Crystal & Symmetry & lab value & Functional & Cohesive energy [eV per atom] \\
\hline
ordered Cd0.5Mg0.5O & No. 123 & - & AFQMC & 4.059 \\
Rb2NaAlH6 & Fm-3m & - & AFQMC & 2.389 \\
RbBaCO3F & No. 187 & - & AFQMC & 5.319 \\
Mg3S2Se & Immm & - & AFQMC & 3.886 \\
CsRbAl2S4 & C2 & - & AFQMC & 4.151 \\
Cs2Ca2PAs & P4mm & - & AFQMC & 2.884 \\
LiZnAsO4 & No. 82 & - & AFQMC & 4.243 \\
GaPOS3 & P1 & - & AFQMC & 3.954 \\
NaLiCl2 & Amm2 & - & AFQMC & 3.394 \\
α-rubidium azide & - & - & AFQMC & 3.928 \\
CsCl-type potassium hydride & No. 221 & KH (Fm-3m): cohesive energy 1.89 eV per atom & AFQMC & 1.825 \\
RbK2H3 (rubidium potassium hydride) & No. 71 & - & AFQMC & 1.801 \\
Be4Se3O & No. 38 & - & AFQMC & 4.285 \\
BeO (beryllium oxide) & No. 136 & BeO (P63mc): cohesive energy 281 kcal/mol & AFQMC & 6.181 \\
CaSiSeO6 & No. 149 & - & AFQMC & 4.996 \\
CsPbCO3F & P-6m2 & - & AFQMC & 4.868 \\
NaBaAlH6 (sodium barium aluminum hydride) & No. 216 & - & AFQMC & 2.699 \\
MgGa2SiN4 & No. 121 & - & AFQMC & 4.944 \\
Zn2GeSiN4 & I-4 & - & AFQMC & 4.523 \\
ordered Cs0.5K0.5H & No. 160 & - & AFQMC & 1.811 \\
ordered ZnSn0.5Si0.5N2 & No. 82 & - & AFQMC & 4.311 \\
Ca2LiO2Br & No. 166 & - & AFQMC & 4.616 \\
NaCl-type magnesium selenide & - & MgSe (phase not stated): cohesive energy 662 kJ/mol (heats of formation) & AFQMC & 3.588 \\
double perovskite Ba2InSbO6 & - & - & AFQMC & 5.004 \\